With r²SCAN+U, we obtain for iron(II) orthosilicate olivine a Λ50 (r2SCAN+U phonon BTE, 300 K) of 17.0 nm, a relative weight of four-phonon processes in the scattering of heat-conducting phonons at 300 K (r2SCAN+U Boltzmann transport) of 9.7 % and a κL/κL,bulk for 50 nm grains at 300 K (r2SCAN+U) of 72 %. With DFT-r2SCAN, we obtain for the (100) surface plane of Er₃Co₂Ge₄ in C2/m a surface energy γ of 1.4 J/m^2. In the lab, SiO2 (phase not stated) shows a mean surface energy of 0.2577 J/m² (powder, filler surface in air, sum of dispersion and polar components, gravimetric wetting measurement). Calculations on the (100) surface plane of SiO₂ (silicon(IV) oxide) in I4̄2d with DFT-r2SCAN yield a surface energy γ of 1.3 J/m^2. Calculations on the (312) surface of Fe6RhSi in P4/mmm with DFT-r2SCAN yield a surface energy γ of 2.4 J/m^2.